Calculated properties

Task: estimate the TPSSh result for half-Heusler NiSbY.
Answer: calculated band gap Eg 0.52 eV

Task: estimate the hybrid DFT (HSE06) result for Cu2GeSiZr in Cmcm.
Answer: calculated band gap Eg 0.00 eV

Task: estimate the PET-OMat-S (machine-learned potential) result for HgIn2LaSi in I4mm.
Answer: isotropic shear modulus μ (Hill approximation) 10.63 GPa, Hill-averaged Young's modulus 29.78 GPa, second-order elastic constant C11 71.41 GPa, second-order elastic constant C12 47.47 GPa, second-order elastic constant C13 36.26 GPa and second-order elastic constant C33 68.34 GPa

Q: What does DFT (PBEsol) give for Al5GaP6 in P-4m2 (at 2 GPa)?
A: The calculated band gap Eg is 1.39 eV.

Task: estimate the GAM result for Hg3ZnSeTe3 in Pmm2.
Answer: isotropic shear modulus μ (Hill approximation) 13.15 GPa, Hill-averaged Young's modulus 34.34 GPa, ν (Hill average) 0.306, longitudinal wave velocity of the polycrystalline aggregate 2.678 km s⁻¹, vt (polycrystal) 1.415 km s⁻¹ and ΘD (elastic) 143.0 K

Q: What does PET-OMat-S (machine-learned potential) give for Ta2WMoAs4 in Amm2?
A: The isotropic shear modulus μ (Hill approximation) is 102.3 GPa, the Hill-averaged Young's modulus is 257.6 GPa, the ν (Hill average) is 0.259, the longitudinal wave velocity of the polycrystalline aggregate is 5.230 km s⁻¹, the vt (polycrystal) is 2.984 km s⁻¹ and the ΘD (elastic) is 383.9 K.

Q: What does DFT (LDA) give for AgSTl in P-6m2 (remark: without LO-TO splitting)?
A: The highest optical phonon frequency at Γ is 245 cm^-1.

Task: estimate the DFT (r2SCAN) result for Al3Au5 in P4/mmm.
Answer: cell volume per atom 16.3 Å³/atom

Task: estimate the rev-vdW-DF2 result for AgAuSc in I4mm.
Answer: electronic density of states near the Fermi level (within about 0.2 eV) 0.373 states/eV per atom and mean Fermi speed 5.407 10⁵ m/s

Task: estimate the HSE06+D3(BJ) result for InGa7Se6S2 in P3m1 (-2% uniaxial strain along [11-20]).
Answer: calculated direct gap Eg,dir 1.953 eV, total energy per atom referenced to zero strain 2.943 meV/atom and uniaxial stress (+ tensile, − compressive) -2.042 GPa

Q: What does hybrid DFT (HSE06) give for Cs2H6Pd in Fm-3m?
A: The calculated band gap Eg is 4.38 eV.

Q: What does mBEEF give for Y3PdCd2 in P4/mmm?
A: The electronic density of states near the Fermi level (within about 0.2 eV) is 0.667 states/eV per atom.